Computed values

| compound | case | theory | remark | smallest-magnitude principal value of the ¹⁷O hyperfine tensor [MHz] | ¹⁷O A-tensor eigenvalue of intermediate magnitude [MHz] | ¹⁷O A-tensor eigenvalue of largest magnitude [MHz] | core spin-polarisation contribution to A_iso(¹⁷O) [MHz] |
|---|---|---|---|---|---|---|---|
| monoclinic zirconium(IV) oxide | substitutional nickel on the zirconium site, charge +2, spin 1, about C1 symmetry, nucleus: O with 1 Ni at 1.92 Å and 2 Zr at 2.38 to 2.55 Å, with the most spin | HSE | a lower, rearranged state exists | 31.8 | 34.4 | -161 | 62.7 |
| argutite (germanium(IV) oxide) | substitutional mercury on the germanium site, charge +1, spin 1/2, about D2h symmetry, nucleus: O with 2 Ge at 1.87 to 1.94 Å and 1 Hg at 2.00 Å, 2.0 Å from the atom with the most spin, mean of 4 alike | HSE | - | -2.94 | -3.23 | -28.9 | 6.78 |